Calculated properties

ZrMoWO8 (Cc) was studied in B3PW91, where its computed band gap equals 4.8 eV.
Within DFT-HSE06, Ag<sub>5</sub>Cu<sub>4</sub> intermetallic (I4/mmm, tetragonal) is found to have a computed band gap of 0.0 eV.
Within HSE03, the (001) face of Ti<sub>2</sub>Au intermetallic (I4/mmm, tetragonal) (11.1 Å thick) is found to have a computed band gap of 0.0 eV.
Mg<sub>3</sub>Ru<sub>2</sub>PtSn<sub>3</sub> intermetallic (P-62m, hexagonal) was studied in DFT-HSE06, where its computed band gap equals 0.0 eV.
Within DFT-HSE06, Ga<sub>3</sub>Al<sub>2</sub>AsNP<sub>3</sub> (C222<sub>1</sub>, orthorhombic) is found to have a computed band gap of 1.9 eV.
BaCuNiF<sub>6</sub> (barium copper nickel fluoride) (C2, monoclinic) was studied in DFT (LDA) (remark: doubtful: the gap is so narrow that the bands may be crossed or inverted), where its computed band gap equals 0.1 eV.
Within DFT-HSE06, the (10-10) surface of ScNiAl (P-62m) (17.7 Å film) is found to have a computed band gap of 0.0 eV.
Within HISS, the (100) face of GaB<sub>4</sub>As<sub>5</sub> (Imm2, orthorhombic) (6.9 Å thick) is found to have a computed band gap of 1.5 eV.
The (100) surface of Cu3InSe4 (I-42m) (5.6 Å film) was studied in HISS, where its computed band gap equals 1.5 eV.
In4Al2P2Sb3As (Pm) was studied in DFT-r2SCAN, where its computed band gap equals 0.5 eV.
Within HSEsol, a thin film exposing the (11-20) face of Cs<sub>2</sub>KI<sub>3</sub> (cesium potassium iodide) (thickness ≈ 10 Å, indexed as {110} in the underlying cubic cell, Rb substituted for the outermost Cs) is found to have a computed band gap of 4.4 eV.
Within DFT-HSE06, a thin film exposing the (100) face of Pt<sub>4</sub>In intermetallic (thickness ≈ 9 Å, indexed as {310} in the underlying cubic cell, Ni substituted for the outermost Pt) is found to have a computed band gap of 0.0 eV.
Within DFT-r2SCAN, PdNiSn<sub>4</sub> intermetallic (P4/mmm, tetragonal) is found to have a computed band gap of 0.0 eV.
The (0001) face of Pt<sub>2</sub>In<sub>3</sub> intermetallic (P-3m1, trigonal) (11.1 Å thick) was studied in DFT-PBEsol, where its computed band gap equals 0.0 eV.
V<sub>4</sub>Ga<sub>3</sub>Si<sub>5</sub> (vanadium gallium silicide) (P1, triclinic) was studied in DFT-r2SCAN, where its computed band gap equals 0.0 eV.
The (10-11) face of CsSrBr<sub>3</sub> (cesium strontium bromide) (R-3, rhombohedral) (13.4 Å thick) was studied in BLYP, where its computed band gap equals 4.4 eV.
The (100) face of Si<sub>4</sub>CGe<sub>3</sub> (I-42m, tetragonal) (5.2 Å thick) was studied in DFT-HSE06, where its computed band gap equals 0.0 eV.
Within MS-B86bl, a thin film exposing the (10-11) face of Pd<sub>7</sub>Ag<sub>2</sub> intermetallic (around 11 Å thick, {311} surface in the parent cubic setting) is found to have a computed band gap of 0.0 eV.
A two-dimensional crystal of Sn<sub>3</sub>Pt<sub>2</sub>S<sub>10</sub> (tin platinum sulfide) (C2/m, monoclinic) (1 monolayer) was studied in r²SCAN+D3(BJ), where its computed band gap equals 2.0 eV.
The (110) face of GaAlGe (gallium aluminum germanide) (F-43m, cubic) (4.4 Å thick) was studied in DFT-HSE06, where its computed band gap equals 0.0 eV.
Within DFT-PBEsol, the (100) surface of Au2CuSn3 (C2/m) (13.0 Å film) is found to have a computed band gap of 0.0 eV.
Within DFT-HSE06, RbGa<sub>2</sub>F<sub>7</sub> (rubidium gallium fluoride) (Cmmm, orthorhombic) is found to have a computed band gap of 6.3 eV.
Within DFT-HSE06, the (010) face of NbW<sub>4</sub>Mo intermetallic (Amm2, orthorhombic) (7.9 Å thick) is found to have a computed band gap of 0.0 eV.
The (100) face of Ni<sub>5</sub>Ge (nickel germanide) (C2/m, monoclinic) (3.7 Å thick) was studied in DFT-HSE06, where its computed band gap equals 0.0 eV.
Within DFT-PBEsol, In<sub>4</sub>AlP<sub>3</sub>Sb<sub>2</sub> (Imm2, orthorhombic) (remark: doubtful: the gap is so narrow that the bands may be crossed or inverted) is found to have a computed band gap of 0.1 eV.
ScAl<sub>5</sub>N<sub>6</sub> (scandium aluminum nitride) (P31m, trigonal) was studied in DFT-PBEsol, where its computed band gap equals 3.8 eV.
Within HSE03, the (010) face of Hg<sub>2</sub>ZnSeTe<sub>2</sub> (Cm, monoclinic) (4.4 Å thick) is found to have a computed band gap of 2.1 eV.
Within DFT-HSE06, the (001) face of NaGaAs (sodium gallium arsenide) (C2/m, monoclinic) (21.3 Å thick) is found to have a computed band gap of 0.8 eV.
ZrTe<sub>3</sub> (zirconium telluride) (P2<sub>1</sub>/m, monoclinic) was studied in HSEsol, where its computed band gap equals 0.0 eV. Measurements on ZrTe3 (P21/m) find a band gap of 0 eV (monoclinic, a metal, no gap).
A sheet of Pt4SSe4Te3 (Pm) (2 layers) was studied in HISS, where its computed band gap equals 0.0 eV.
ScPb<sub>2</sub>BiO<sub>6</sub> (scandium lead bismuth oxide) (P2<sub>1</sub>/c, monoclinic) was studied in N12, where its computed band gap equals 1.4 eV.
Within DFT-HSE06, the (010) face of Ba<sub>2</sub>PdPH (P2<sub>1</sub>/m, monoclinic) (8.8 Å thick) is found to have a computed band gap of 1.6 eV.